DFT results

- WCo [Pmma, orthorhombic]: HISS volume 12.5 Å³/atom
- RbKO [F-43m]: r²SCAN (remark: doubtful) hole mass (harmonic mean over directions) 3.650 m_e
- YTl₂BiSeS₃ [Pm, monoclinic]: HSE06 theoretical band gap 1.29 eV
- Cu₂AsTe [P6̄m2, hexagonal]: mBEEF volume 17.4 Å³/atom
- V₃Al [P4/mmm, tetragonal], -2.4% biaxial strain in the (100) plane: HSE06 theoretical band gap 0.00 eV; vs experimental value: unstrained V3Al (A15, Pm-3n): band gap = 0 eV (a metal, no gap)
- ZnGeN₂ [I4̄2d, tetragonal]: PBEsol mean electron effective mass 0.17 m_e
- CaRuCu₂ [R3m, rhombohedral]: HSE06 formation energy 0.23 eV/atom
- In₂NP [P3m1, trigonal], -0.75% biaxial strain in the (0001) plane: r²SCAN lattice constant a 3.823 Å, lattice constant c 12.71 Å, density 5.669 g/cm³, mean distance to the nearest neighbour 2.290 Å, shortest distance from N to its first shell of neighbours 2.157 Å, longest distance from N to its first shell of neighbours 2.279 Å
- GaAlTeS [P3m1], -1.6% biaxial strain in the (0001) plane: r2SCAN+D3(BJ) strain normal to the (0001) plane 1.150 %
- YRu₂Sb₂ [I4/mmm, tetragonal]: revTPSS volume 20.6 Å³/atom
- MoCo5 [Cmmm], on the lattice of MoPd5: PBEsol (remark: doubtful) mean distance to the nearest neighbour 2.733 Å, mean distance from the Co site to its 12 nearest neighbours 2.742 Å
- YCa₂SbO₆ [R3, rhombohedral]: r2SCAN+D3(BJ) static dielectric constant 13.5